Formula; Symmetry; System; Theory; Remark; Result
LiVF4; No. 65; -; WC; without LO-TO splitting; highest optical phonon frequency at Γ 557 cm-1
GaAl3As2Sb2 (11-20) surface; No. 156; 10.4 Å film; DFT-LDA; -; ionization energy 5.06 eV
Ga2Al2N3P (11-20) surface; No. 160; 8.2 Å film; r2SCAN+SOC; -; ionization energy 4.72 eV
Cd2Zn3SeSTe3; No. 8; -; PET-MAD-S 1.6+D3(BJ) (machine-learned potential); -; "polycrystalline transverse sound velocity 1.884 km s⁻¹; θ_D from the mean sound velocity 208.6 K"